Fe2MnSi in Fm-3m
functional: r2SCAN
crystallographic density Dx: 7.50 g/cc
signed distance to the hull of all other phases (positive above): 85 meV per atom
cohesive energy of the solid: 4.49 eV atom⁻¹
electronic DOS g(EF): 0.58 per eV per atom

Ag3ZnIn in P213
functional: r2SCAN
crystallographic density Dx: 9.42 g/cc
signed distance to the hull of all other phases (positive above): 53 meV per atom
cohesive energy of the solid: 2.50 eV atom⁻¹
electronic DOS g(EF): 0.28 per eV per atom

huntite-type CeSc3(BO3)4
functional: r2SCAN
crystallographic density Dx: 3.83 g/cc
signed distance to the hull of all other phases (positive above): -6 meV per atom
cohesive energy of the solid: 7.03 eV atom⁻¹

infinite-layer CaCuO2
functional: r²SCAN+U
crystallographic density Dx: 4.82 g/cc
signed distance to the hull of all other phases (positive above): 13 meV per atom

manganese iron rhodium arsenide (Mn3FeRh2As3) in Amm2
functional: r2SCAN
crystallographic density Dx: 8.11 g/cc
signed distance to the hull of all other phases (positive above): 23 meV per atom
cohesive energy of the solid: 4.18 eV atom⁻¹
electronic DOS g(EF): 0.45 per eV per atom

Ba-Ca-Mg compound BaCaMg in I4mm
functional: r2SCAN
crystallographic density Dx: 2.63 g/cc
cohesive energy of the solid: 1.97 eV atom⁻¹
electronic DOS g(EF): 0.83 per eV per atom

Nb-Rh-Sn compound Nb12RhSn3 in Pmmm
functional: r2SCAN
crystallographic density Dx: 8.96 g/cc
signed distance to the hull of all other phases (positive above): 12 meV per atom
cohesive energy of the solid: 5.98 eV atom⁻¹
electronic DOS g(EF): 0.86 per eV per atom

Sc2GeAs in Cmcm
functional: r2SCAN
crystallographic density Dx: 4.95 g/cc
signed distance to the hull of all other phases (positive above): 12 meV per atom
cohesive energy of the solid: 4.93 eV atom⁻¹
electronic DOS g(EF): 0.32 per eV per atom

CdIn4Sb4S in R3m
functional: r2SCAN
crystallographic density Dx: 5.42 g/cc
signed distance to the hull of all other phases (positive above): 37 meV per atom
cohesive energy of the solid: 2.70 eV atom⁻¹

yttrium palladium germanide (Y2PdGe) in P21/m
functional: r2SCAN
crystallographic density Dx: 6.44 g/cc
signed distance to the hull of all other phases (positive above): 8 meV per atom
cohesive energy of the solid: 5.03 eV atom⁻¹
electronic DOS g(EF): 0.17 per eV per atom

VSeBr in I-4m2
functional: r2SCAN
crystallographic density Dx: 4.93 g/cc
signed distance to the hull of all other phases (positive above): 10 meV per atom
cohesive energy of the solid: 3.92 eV atom⁻¹

erbium nickel aluminum germanide (Er5Ni3Al3Ge4) in Pmmn
functional: r2SCAN
crystallographic density Dx: 8.53 g/cc
signed distance to the hull of all other phases (positive above): 13 meV per atom
electronic DOS g(EF): 0.21 per eV per atom

Ho3N2Se in P63/mmc
functional: r2SCAN
crystallographic density Dx: 9.84 g/cc
signed distance to the hull of all other phases (positive above): 18 meV per atom
electronic DOS g(EF): 0.18 per eV per atom

indium zirconium sulfide (InZrS2) in P-3m1
functional: r2SCAN
crystallographic density Dx: 4.80 g/cc
signed distance to the hull of all other phases (positive above): 37 meV per atom
cohesive energy of the solid: 4.81 eV atom⁻¹
electronic DOS g(EF): 0.42 per eV per atom

AgIn3Sb2Te2 in P-4m2
functional: r²SCAN+rVV10
crystallographic density Dx: 5.78 g/cc
signed distance to the hull of all other phases (positive above): 12 meV per atom
cohesive energy of the solid: 2.95 eV atom⁻¹

Ta-Mo-Fe compound Ta5Mo4Fe in P4/mmm
functional: r2SCAN
crystallographic density Dx: 13.75 g/cc
signed distance to the hull of all other phases (positive above): 19 meV per atom
cohesive energy of the solid: 6.86 eV atom⁻¹
electronic DOS g(EF): 0.54 per eV per atom

Zr-Pd-Cu compound ZrPd2Cu in I4/mmm
functional: r2SCAN
crystallographic density Dx: 9.85 g/cc
signed distance to the hull of all other phases (positive above): 24 meV per atom
cohesive energy of the solid: 5.06 eV atom⁻¹
electronic DOS g(EF): 0.39 per eV per atom

GeSiS3 in P21/c
functional: r2SCAN
crystallographic density Dx: 2.65 g/cc
signed distance to the hull of all other phases (positive above): 32 meV per atom
cohesive energy of the solid: 4.03 eV atom⁻¹

ThCr2Si2C in P4/mmm
functional: PBEsol
crystallographic density Dx: 8.07 g/cc
signed distance to the hull of all other phases (positive above): -105 meV per atom
electronic DOS g(EF): 0.69 per eV per atom

SbP in R3m
functional: r²SCAN+D4
crystallographic density Dx: 5.48 g/cc
signed distance to the hull of all other phases (positive above): 85 meV per atom
electronic DOS g(EF): 0.07 per eV per atom

lanthanum ruthenium telluride (La5RuTe4) in I4/m
functional: HSE06
crystallographic density Dx: 6.54 g/cc

neodymium tantalum oxide (NdTa3O9) in P21/m
functional: r2SCAN
crystallographic density Dx: 8.25 g/cc
signed distance to the hull of all other phases (positive above): -5 meV per atom

CuGaTeSe in Pmm2
functional: r2SCAN
crystallographic density Dx: 5.76 g/cc
signed distance to the hull of all other phases (positive above): 34 meV per atom
cohesive energy of the solid: 3.31 eV atom⁻¹

potassium cadmium tin oxide (K2CdSnO4) in C2
functional: r2SCAN
crystallographic density Dx: 4.36 g/cc
signed distance to the hull of all other phases (positive above): 44 meV per atom
cohesive energy of the solid: 3.78 eV atom⁻¹